compound, space group, method, remark, energy per atom referenced to the P4/mmm structure [meV atom⁻¹]
Zr2HgAl, No. 38, LAK, doubtful: it includes the strain energy of another functional's geometry, 30.31
CaPbSn2O6, Pmm2, SevenNet-l3i5 (machine-learned potential), -, -25.39
AuCu2Al, No. 216, r2SCAN+rVV10, doubtful: it includes the strain energy of another functional's geometry, 6.07
V6MoFe, No. 65, LAK, doubtful: it includes the strain energy of another functional's geometry, -3.50